{"formula": "Gd₂Cs₃Cl₉", "sg": "P3̄m1, trigonal", "xc": "r²SCAN+rVV10", "cell volume per atom [Å^3/atom]": 32.2}
{"formula": "La₇Br₁₂Cl", "sg": "R3̄, rhombohedral", "xc": "r²SCAN+rVV10", "cell volume per atom [Å^3/atom]": 32.8}
{"formula": "KBr4", "sg": "P-1", "xc": "r²SCAN+rVV10", "cell volume per atom [Å^3/atom]": 33.4}
{"formula": "AgKTeBr₆", "sg": "P312, trigonal", "xc": "r²SCAN+rVV10", "cell volume per atom [Å^3/atom]": 34.2}
{"formula": "Ag₄Te₃", "sg": "Fd3̄m, cubic", "xc": "r²SCAN+rVV10", "cell volume per atom [Å^3/atom]": 28.1}
{"formula": "AlPt₂Si", "sg": "P2₁/m, monoclinic", "xc": "DFT (r2SCAN)", "cell volume per atom [Å^3/atom]": 16.1}
{"formula": "Sr3Zn2Si4", "sg": "C2/m", "xc": "DFT (r2SCAN)", "cell volume per atom [Å^3/atom]": 23.4}
{"formula": "NaBi₃O₁₀As₂", "sg": "P1, triclinic", "xc": "DFT (r2SCAN)", "cell volume per atom [Å^3/atom]": 14.8}